{"compound": "Li2SrTe2", "space_group": "P-3m1", "method": "r2SCAN+rVV10", "density [g/cm^3]": 4.16, "energy relative to competing phases [meV atom⁻¹]": 4, "crystal binding energy relative to isolated atoms [eV/atom]": 3.56}
{"compound": "VReB3", "space_group": "Cmcm", "method": "DFT (PBE)", "density [g/cm^3]": 10.20, "energy relative to competing phases [meV atom⁻¹]": 107, "crystal binding energy relative to isolated atoms [eV/atom]": 6.89, "electronic density of states at the Fermi level N(EF) [per eV per atom]": 0.43}